Simulation summary

With RPBE//r2SCAN+rVV10, we obtain for the reaction O-Ni(iPr-amd)* + N2H4 → O-Ni(NHNH2)* + HiPr-amd (co-reactant's ligand exchange; following O-H* + Ni(iPr-amd)2 → O-Ni(iPr-amd)* + HiPr-amd; the grafted Ni is bonded to one O and one OH of the surface; iPr-amd = N,N'-diisopropylacetamidinato) on silanol-terminated SiO2(101) in the α-cristobalite structure, α_OH = 4.9 OH/nm² (single silanols only) (surface cell area 1.63 nm²) (remark: r2SCAN+rVV10 missed its lab check on barriers; a higher saddle may lie on the way; a spin crossing wasn't calculated; the path ends above the lowest product, and the step's own rise may be far lower; the reference surface isn't in its lowest form; the reference surface relaxed to a lower form; the surface rearranged as it relaxed) an effective energy barrier including the desorption step (largest climb from any state to any later state) of 0.82 eV.
Calculations on the reaction Cl(g) + H* → HCl(g) (abstraction by a radical) at a surface Sn atom next to Ge on H-terminated Ge(001)-(2×1) (surface cell area 2.56 nm²) with HSE06-D3(BJ)//r2SCAN+rVV10 with a ωB97M-V cluster correction (remark: r2SCAN+rVV10 missed its lab check on barriers; no saddle was found) yield an effective energy barrier including the desorption step (largest climb from any state to any later state) of 0.19 eV.
Calculations on the ligand transfer F* + SiHCl(CH3)2 → H* + SiFCl(CH3)2, which hands H to a top Hf atom (originally bonded to 5 F and 3 O) on fluorinated monoclinic HfO2(-111), with 18.3 F per nm² (1.31 nm² cell) with ωB97M-V//r2SCAN+rVV10 (remark: r2SCAN+rVV10 missed its lab check on barriers; the product has a lower form; the starting site has a lower form; the surface is metastable, as it has a lower form) yield an overall activation barrier including product desorption (maximum energy increase from any state to a subsequent one) of 1.38 eV.
With rev-vdW-DF2//r2SCAN+rVV10, we obtain for the reaction O-H* + InMe2(dmp) → O-InMe2* + NMe2Pr (first ligand exchange; dmp = 3-dimethylaminopropyl) on bixbyite In2O3(111) ALD starting surface with 3.4 bridging hydroxyls (OH) per nm² (surface cell area 1.78 nm²) (remark: r2SCAN+rVV10 missed its lab check on barriers; a higher saddle may lie on the way; the path ends above the lowest product, and the step's own rise may be far lower) an effective energy barrier including the desorption step (largest climb from any state to any later state) of 0.82 eV.
Calculations on inward diffusion of B at the Si-terminated MnP-type RhSi(011) surface (axes b < a < c, 1.3 B atoms/nm², from its most stable site up to 2.15 Å deep to that 2.15 to 4.3 Å deep) with r2SCAN+rVV10 on rescaled rev-vdW-DF2 geometries (remark: not checked against measurements; metastable, as a structure with a displaced host atom lies lower) yield an overall energy barrier without zero-point correction of 1.43 eV.
Calculations on P penetration into stepped Rh(211) (θ = 1.4 P atoms nm⁻², penetration from the preferred surface site to the preferred site 2.15–4.3 Å deep) with BEEF-vdW on rescaled rev-vdW-DF2 geometries (remark: not checked against measurements; a lower route may have been missed) yield an overall energy barrier without zero-point correction of 3.51 eV.
With rev-vdW-DF2, we obtain for outward O diffusion at Ru(10-11) (adsorbed oxygen at 15.1 atoms per nm² (10 per cell), only the most loosely bound atom below the surface, moving from its most favorable site between 2.15 and 4.3 Å deep to the most favorable one at most 2.15 Å deep) (remark: not checked against measurements) an overall energy barrier without zero-point correction of 1.07 eV, a ZPE correction to the activation energy of -0.04 eV and an attempt frequency at 300 °C of 9.6e+12 s⁻¹.
Calculations on the etch step *Ga + *SbH2 + HF(g) → *Ga-F + SbH3(g) (HF turning SbH2 into SbH3; once the site has reacted with 2 HF) on bare GaSb(110) (1.58 nm² cell) with RPBE//r2SCAN+rVV10 (remark: not checked against measurements; a better way to the gas may need less; a higher saddle may lie on the way; the reference surface relaxed to a lower form) yield an overall activation barrier including product desorption (maximum energy increase from any state to a subsequent one) of 1.03 eV.
Calculations on the reaction Si-H* + AlH3(NMe3) → Si-AlH2(NMe3)* + H2 (ligand exchange on a hydrogen-ended surface) on Si(100)-(2×1):H (one H per dimer atom) (1.18 nm² surface cell) with rev-vdW-DF2//r2SCAN+rVV10 (remark: not checked against measurements; includes a rearrangement after desorption) yield an overall E_a (max. rise from any state to a later state, incl. desorption) of 1.13 eV.
With rev-vdW-DF2//r2SCAN+rVV10, we obtain for the etch step *Ti + *OH + HI(g) → *Ti-I + H2O(g) (HI turning OH into H2O) on hydroxylated TiO2(001) (anatase), 4.7 terminal OH nm⁻² (surface unit cell of 1.28 nm²) (remark: not checked against measurements; a barrierless path may exist; a better way to the gas may need less; a higher saddle may lie on the way; the saddle covers only a later part of the step; the saddle may be that of another motion) an overall activation barrier including product desorption (maximum energy increase from any state to a subsequent one) of 1.61 eV.
With HSE06-D3(BJ)//r2SCAN+rVV10, we obtain for the ligand transfer F* + B(CH3)3 → CH3* + BF(CH3)2, which hands CH3 to a top Al atom (originally bonded to 5 F) on α-AlF3(11-20) surface (surface unit cell of 1.39 nm²) (remark: r2SCAN+rVV10 missed its lab check on barriers; a more strongly bound state lies off this path) an overall activation barrier including product desorption (maximum energy increase from any state to a subsequent one) of 0.76 eV.
With BEEF-vdW on rescaled rev-vdW-DF2 geometries, we obtain for B out-diffusion at the ferromagnetic Ni(111) surface (2.1 B atoms/nm², from the most stable subsurface site within 2.15 Å of the surface to the most stable surface site) (remark: not checked against measurements) an overall energy barrier without zero-point correction of 1.48 eV.
With rev-vdW-DF2, we obtain for outward diffusion of N at the Mo(111) surface (the most weakly bound atom of an adsorbed layer of 9.7 N atoms/nm² (5 per cell), with the others left on the surface, from its most stable site up to 2.15 Å deep to that on the surface) (remark: not checked against measurements; the layer reconstructs the surface, and other reconstructions may be lower; metastable, as a structure with one of the layer's atoms under the surface lies lower; a whole plane shifted sideways, so it may depend on the slab's size; the saddle leads to a state with another adatom moved) an overall energy barrier without zero-point correction of 1.26 eV.
Calculations on bulkward diffusion of O at tetragonal-phase MoSi2(110) (Mo/Si termination) (O overlayer of areal density 9.3 nm⁻² (5 atoms per cell), most weakly held atom penetrating from its optimal site on the surface to its optimal site no more than 2.15 Å beneath it, remainder left adsorbed) with BEEF-vdW on rescaled rev-vdW-DF2 geometries (remark: not checked against measurements; a whole plane shifted sideways, so it may depend on the slab's size; the highest saddle may be that of a move along the surface; the saddle leads to a state with a displaced host atom; the saddle leads to a state with another adatom moved) yield an overall energy barrier without zero-point correction of 0.88 eV.
Calculations on the ligand transfer F* + Al(CH3)3 → CH3* + AlF(CH3)2, which hands CH3 to a top Al atom (originally bonded to 3 O and 3 F; already with 1 CH3 in place of as many F) on α-Al2O3(0001) slab with a fluorinated surface holding 15.3 F per nm² (surface unit cell of 1.37 nm²) with r2SCAN+rVV10 (remark: this method missed its lab check on barriers; a surface atom is also pulled from its site; other bonds change too; the product has a lower form) yield an overall activation barrier including product desorption (maximum energy increase from any state to a subsequent one) of 3.29 eV.
Calculations on the ligand transfer F* + SiBr4 → Br* + SiFBr3, which hands Br to a top In atom (originally bonded to 6 F) on InF3(01-12) (1.17 nm² cell) with HSE06-D3(BJ)//r2SCAN+rVV10 (remark: r2SCAN+rVV10 missed its lab check on barriers; a more strongly bound state lies off this path) yield an overall activation barrier including product desorption (maximum energy increase from any state to a subsequent one) of 0.33 eV.
With RPBE//r2SCAN+rVV10, we obtain for the ligand transfer F* + SiH2Cl2 → Cl* + SiH2FCl, which hands Cl to a top Ga atom (originally bonded to 3 F and 2 O) on fluorinated β-Ga2O3(010), with 11.6 F per nm² (1.37 nm² cell) (remark: r2SCAN+rVV10 missed its lab check on barriers; a lower path may exist; a more strongly bound state lies off this path; the ligand ends on another atom; the surface is metastable, as it has a lower form) an overall activation barrier including product desorption (maximum energy increase from any state to a subsequent one) of 0.58 eV.
With ωB97M-V//r2SCAN+rVV10, we obtain for the reaction NH3(g) + C2H5* → NH2* + C2H6(g) (exchange with a surface group; the molecule's H atom bonds to the surface group's C atom, and the rest of the molecule stays on the surface) at a surface Ga atom on otherwise adsorbate-free GaN(11-20) surface (adjacent N-H group, surface supercell of 1.14 nm²) (remark: not checked against measurements; the barrier may be largely the molecule's release from another site; the path ends above the lowest product, and the step's own rise may be far lower) an effective energy barrier including the desorption step (largest climb from any state to any later state) of 2.20 eV.
With rev-vdW-DF2//r2SCAN+rVV10, we obtain for the ligand transfer F* + SiBr(CH3)3 → Br* + SiF(CH3)3, which hands Br to a top Li atom (originally bonded to 5 F) on LiF(100) (1.18 nm² cell) (remark: r2SCAN+rVV10 missed its lab check on barriers; the product has a lower form) an overall activation barrier including product desorption (maximum energy increase from any state to a subsequent one) of 1.56 eV.
With BEEF-vdW on rescaled rev-vdW-DF2 geometries, we obtain for F out-diffusion at Si-terminated ZrSi2(021) (axes c < a < b, 1.6 F atoms/nm², from its most stable site 2.58 to 5.16 Å deep to that up to 2.58 Å deep) (remark: not checked against measurements; the saddle leads to a state with a displaced host atom) an overall energy barrier without zero-point correction of 0.34 eV.
Calculations on outward hopping of O atoms at the IrAl(110) surface with Al/Ir termination (adsorbed oxygen at 5.9 atoms per nm² (3 per cell), only the most loosely bound atom below the surface, moving from its most favorable site between 2.15 and 4.3 Å deep to the most favorable one at most 2.15 Å deep) with r2SCAN+rVV10 on rescaled rev-vdW-DF2 geometries (remark: not checked against measurements; a whole plane shifted sideways, so it may depend on the slab's size; the saddle leads to a state with another adatom moved) yield an overall energy barrier without zero-point correction of 0.64 eV.
With RPBE on rescaled rev-vdW-DF2 geometries, we obtain for F ingress at the Al-terminated (100) face of NiAl (F overlayer of areal density 4.5 nm⁻² (3 atoms per cell), most weakly held atom penetrating from its optimal site on the surface to its optimal site no more than 2.15 Å beneath it, remainder left adsorbed) (remark: not checked against measurements; metastable, as a structure with another adatom moved lies lower; the saddle leads to a state with another adatom moved) an overall energy barrier without zero-point correction of 4.66 eV.
With r2SCAN+rVV10, we obtain for the etch step *Ga + *PH2 + HBr(g) → *Ga-Br + PH3(g) (HBr turning PH2 into PH3; once the site has reacted with 2 HBr) on clean GaP(110) (surface unit cell of 1.25 nm²) (remark: not checked against measurements; a better way to the gas may need less; a higher saddle may lie on the way; the saddle covers only a later part of the step) an overall activation barrier including product desorption (maximum energy increase from any state to a subsequent one) of 1.08 eV.
Calculations on the reaction CH3(g) + H* → CH4(g) (abstraction by a radical) at a surface Ge atom on Ge(110)-H surface (surface cell area 1.36 nm²) with HSE06-D3(BJ)//r2SCAN+rVV10 with a ωB97M-V cluster correction (remark: r2SCAN+rVV10 missed its lab check on barriers; no saddle was found) yield an effective energy barrier including the desorption step (largest climb from any state to any later state) of 0.11 eV.